Calculated properties

According to transition-state theory on optB88-vdW//r²SCAN+rVV10, tetrakis(dimethylamido)hafnium adsorbed on a full inhibitor layer of 3-hexyne (bound by hexyne → C6H9* + ½ H2; 3.4 per nm²), less one molecule per cell, on W (110), bare (1.48 nm² cell) (remark: not checked against measurements; with estimated vibrations) has a Arrhenius activation energy of molecular desorption (250 °C) of 0.95 eV, a log10 of the rate constant of molecular desorption in s⁻¹ (150 °C) of 7.8, a log10 of the rate constant of molecular desorption in s⁻¹ (250 °C) of 10.0 and a log10 of the rate constant of molecular desorption in s⁻¹ (350 °C) of 11.4.